First-principles data

## Al(CH3CH(CH2)CH3)2Cl adsorbed on the Al/Sc-terminated Al3Sc(111) surface
rev-vdW-DF2 results
minimum Al(ads)-Al(surf) bond distance: 2.85 Å
shortest interfacial Al–Sc bond, adsorbate Al to surface Sc: 3.27 Å
shortest interfacial Cl–Sc bond, adsorbate Cl to surface Sc: 2.54 Å
adsorbate Al–C bond length: 2.01 Å
largest C-C bond length inside the adsorbate: 1.54 Å
adsorbate Al–Cl bond length: 2.33 Å

## Al(CH3CH(CH2)CH3)3 adsorbed on Al-terminated θ-CuAl2(001)
rev-vdW-DF2 results
remark: some starts fell apart, so it may be short-lived
minimum Al(ads)-Al(surf) bond distance: 2.75 Å
shortest interfacial C–Al bond, adsorbate C to surface Al: 2.38 Å
longest intra-adsorbate Al-C bond length: 2.12 Å
largest C-C bond length inside the adsorbate: 1.55 Å